DFT (PBEsol) run on TaNbO5 (Pmm2, orthorhombic), [100], [010] shear strain component = +2.4% finished: theoretical E_gap = 1.93 eV
GLLB-SC run on Mg3HgS2Se2 (Cm, monoclinic), with the lattice vectors of Cd3HgS2Se2 finished: theoretical E_gap = 2.33 eV
r²SCAN+rVV10 run on CsCl-type LaIn finished: theoretical E_gap = 0.00 eV
rVV10 run on PbZnS2 (P-6m2, hexagonal) finished: theoretical E_gap = 0.30 eV